PBEsol on HSE06 geometries run on theta-alumina (space group C2/m), defect pair of a Hf-on-Al substitution and H in an interstitial position, charge -1, spin 1/2, on the Al site with 6 O at a mean 1.93 Å, about Cs symmetry, nucleus: Al with 6 O at 1.86 to 2.06 Å, 3.13 Å from the atom with the most spin, mean of 2 alike (remark: the isotropic part lacks core polarization) finished: isotropic hyperfine parameter a for ²⁷Al = 30.0 MHz, ²⁷Al anisotropic hyperfine constant b (A∥ = a + 2b) = 0.95 MHz